Computed values

[DFT (PBEsol)] BaSrIrNiO6 (F-43m): energy of formation = -1.69 eV/atom
[r2SCAN+D3(BJ)] CaCdSn2O6 (Imm2): energy of formation = -2.10 eV/atom
[rVV10] trigonal Hf2ZrS4Se2 (#156): energy of formation = -1.56 eV/atom
[PET-OMAD-S (machine-learned potential)] trigonal Ga5AlP2Sb4 (#156): energy of formation = -0.15 eV/atom
[OFR2] KNa2Sb (R3m): energy of formation = -0.45 eV/atom
[r2SCAN+SOC] monoclinic In3GaN2SbAs (#8): energy of formation = -0.06 eV/atom
[r2SCAN meta-GGA] monoclinic MnZnP2O7 (#5): energy of formation = -2.26 eV/atom
[MACE-MPA-0 (machine-learned potential)] tetragonal CaZnCu intermetallic (#129): energy of formation = -0.19 eV/atom
[HSE06 hybrid DFT] trigonal Hf2Co intermetallic (#164) (remark: doubtful): energy of formation = 0.26 eV/atom
[DFT-LDA] tetragonal Sn4S2SeTe (#99): energy of formation = -0.35 eV/atom
[DFT-LDA] monoclinic gold cadmium gallium telluride (AuCdGaTe3) (#8) (remark: doubtful: it includes the strain energy of another functional's geometry): energy of formation = -0.21 eV/atom
[RPA@r2SCAN] monoclinic yttrium aluminum gallium nitride (Y2AlGaN4) (#12): energy of formation = -1.19 eV/atom
[AM05] trigonal InGa3P3Sb (#156): energy of formation = -0.22 eV/atom
[DFT (PBEsol)] orthorhombic Ti2MoAl5 intermetallic (#25): energy of formation = -0.33 eV/atom
[MS-PBEl] tetragonal Rh5Ru intermetallic (#123): energy of formation = 0.01 eV/atom
[DFT-LDA] CoPt7 (Fm-3m): energy of formation = -0.01 eV/atom